Simulation summary

TiSiO4 (titanium orthosilicate) [Pmn21], (100) face, 8.5 Å film / DFT-PBE / ionization energy: 6.21 eV
TiIn3O6 [R3] / SevenNet-0 (machine-learned potential) / compression modulus: 131 GPa
WMoSe4 [C2/m] / rVV10 (remark: doubtful: it includes the strain energy of another functional's geometry) / formation energy from the elements: -0.50 eV per atom
chalcopyrite CdSiAs2 [I-42d], (110) surface, 4.2 Å film / DFT (r2SCAN) (remark: doubtful: it includes the strain energy of another functional's geometry) / surface energy σ: 0.54 J/m^2
EuZn3 [Fm-3m], (110) surface, 7.0 Å film / DFT-PBEsol / largest local spin magnetic moment μ_spin: 6.605 μB
CoCdAs [P4/nmm], (100) face, 6.0 Å film / DFT-PBEsol / N(E) within ~0.2 eV of EF: 0.820 states/eV per atom / largest local spin magnetic moment μ_spin: 0.001 μB
GaAl2Sb3, thin (11-20)-oriented layer, about 9 Å thick ({110} on the underlying cubic axes), with Bi for the outermost Sb / DFT (r2SCAN) / electron affinity: 3.80 eV
SrIn2P2 [P63/mmc], barium at the strontium position, 1 in 6 / DFT-PBE / energy of substitution: 0.18 eV
monoclinic hafnium(IV) oxide [P21/c], (001) face, 10.5 Å film / DFT-PBE / ionization energy: 7.18 eV
TaC (tantalum(IV) carbide), thin (110)-oriented layer, about 8 Å thick, with Zr for the outermost Ta / DFT-PBEsol / workfunction: 3.24 eV
Al2InGa3N6 [P31m] / DFT-PBEsol / theoretical density: 5.495 g/cm³ / nearest-neighbor distance averaged over all atoms: 1.931 angstrom / unit-cell edge length a: 5.569 angstrom / c: 5.198 angstrom / mean interatomic distance between nitrogen and its 4 nearest neighbouring atoms: 1.967 angstrom
HfSiC2 [R3m], (11-20) face, 9.8 Å film / PBE0@PBE / computed band gap Eg: 2.19 eV
La2SbBi [R-3m], neutral vacant lanthanum site, 28-atom cell / DFT (LDA) (remark: doubtful) / N(E) within ~0.4 eV of EF: 0.423 states/eV per atom
Pb6SeTe5 [P-3m1], Bi substituting for Pb (site 3 of 3), 1 in 18 / DFT-PBEsol / energy of substitution: 0.87 eV
PbSi3CGe3 [Cm] / DFT (LDA) (remark: doubtful) / N(E) within ~0.2 eV of EF: 0.055 states/eV per atom
Sc3In2N5 [C2/m], Pb substituting for Sc (site 1 of 2), 1 in 9 / SCAN / largest local spin magnetic moment μ_spin: 0.184 μB
FeNi2Br6 [C2/m], sheet, 2 layers / rev-vdW-DF2 / total magnetic moment per atom: 0.89 μ_B/atom
CdZnCl4 [C2/m], isolated sheet, 2 layers / HSE06@PBE / computed band gap Eg: 5.25 eV
CoCu [P-6m2], (11-20) face, 8.6 Å film / RPBE / workfunction: 4.30 eV
InGaAl2O6 [R3], silicon at the gallium position, 1 in 4 / DFT-PBE / energy of substitution: 0.12 eV
SnGeSeTe [R3m], (11-20) surface, 10.6 Å film / DFT-PBE / nearest-neighbor distance averaged over all atoms: 2.703 angstrom / extent of the slab's atomic coordinates along the surface normal: 8.561 angstrom / minimum nearest-neighbour distance: 2.635 angstrom
TiRuO4 [I41md], (110) surface, 9.3 Å film / DFT-PBE / N(E) within ~0.2 eV of EF: 0.598 states/eV per atom
vacancy-ordered double perovskite Rb2PdCl6 [Fm-3m] / DFT-PBEsol (remark: doubtful) / total (electronic + ionic) dielectric constant: 6.7
FeB-type hafnium monosilicide [Pnma], (100) face, 10.2 Å film / PET-MAD-S 1.6 (machine-learned potential) / surface energy σ: 2.74 J/m^2